With HSE06 hybrid DFT, we obtain for LiSr2PaS5 (Cmc21) a calculated least direct gap of 2.41 eV, a calculated band gap with spin-orbit coupling of 2.29 eV and a calculated least direct gap with spin-orbit coupling of 2.38 eV.
Calculations on monoclinic Rb3PmSm2S6 (C2/m, no. 12) with r2SCAN+rVV10 shifted to the HSE06 gap yield a refractive index at long wavelengths of 2.16, an electronic permittivity of 4.66, a refractive index at 589 nm of 2.27, a birefringence at long wavelengths of 0.101, a birefringence at 589 nm of 0.128 and a Abbe number of 14.
With r2SCAN meta-GGA, we obtain for monoclinic Ba2Cu4Zn5 (C2/m, no. 12) a mean Bader charge (Ba) of 1.18 e, a mean Bader charge (Cu) of -0.45 e and a mean Bader charge (Zn) of -0.12 e.
With r2SCAN+rVV10, we obtain for monoclinic K2Cu2USe4 (C2/m, no. 12) a formation energy of -1.17 eV/atom.